According to DFT (PBEsol), Ru at a Σ = 13 (431)[-111] symmetric tilt GB in body-centred cubic Mo (one solute per 1.01 nm² of boundary area) (remark: the same calculation in r2SCAN missed its lab check) has a segregation energy at the preferred site with respect to the substitutional position in bulk Mo (negative = exothermic) of -0.83 eV.
At the DFT (PBEsol) level, Co segregant at the Ti-terminated Mo(110)/TiN(111) coincidence interface (area per solute 0.98 nm², supercell with 14:13 surface cells, rotation angle 0.8°, in-plane strains in TiN of 0.2% and -2.7%) (remark: not checked against measurements; an idealized interface, with no sites tried inside the TiN) shows a segregation energy at the preferred site with respect to the substitutional position in bulk Mo (negative = exothermic) of -0.36 eV.
According to r2SCAN meta-GGA, Mn at the Mo/β-Si3N4 coincidence phase boundary, (110) plane of Mo against (0001) plane of β-Si3N4 (on the highest-compression Mo site, 1 solute per 1.05 nm², 15:2 surface-cell ratio, 19.5° in-plane rotation, Si3N4 under 3.6% and 1.5% strain) (remark: not checked against measurements; an idealized interface, with no sites tried inside the Si3N4) has a dopant or impurity segregation energy, bulk Mo substitutional site as zero (negative if trapped) of -0.21 eV.
According to r2SCAN meta-GGA, S segregant at the Al-terminated Mo(110)/α-Al2O3(0001) coincidence interface (substituting for Mo on the interface plane, one solute atom per 0.77 nm², matched at 11:4 surface cells, rotated by 7.1°, Al2O3 strained by 2.4% and -3.9%) (remark: not checked against measurements; an idealized interface, with no sites tried inside the Al2O3; the cell's two interfaces act on each other across the thin layer) has a dopant or impurity segregation energy, bulk Mo substitutional site as zero (negative if trapped) of -2.20 eV.